Task: estimate the LDA result for Zn₂STe (112̄0) (space group P3m1, No. 156) (t_film = 6.1 Å).
Answer: electron affinity 3.64 eV

Task: estimate the PET-OMat-S (machine-learned potential) result for mercury-site cadmium (CdHg) (next to 4 Te) in Hg₃STe₂ (space group P3m1, No. 156) (1 of 12 replaced).
Answer: substitution energy -0.58 eV

Task: estimate the GGA-PBEsol result for neutral argon in an interstitial position (Arᵢ) in In₂AlP₃ (space group P3m1, No. 156) (24-atom supercell, referenced to the pure elements).
Answer: defect formation energy 4.08 eV

Q: What does rigid-ion Morse (force field) give for Mg₃Zn₂O₅ (100) (space group C2/m, No. 12) (t_film = 4.3 Å)?
A: The surface energy is 2.89 J/m2.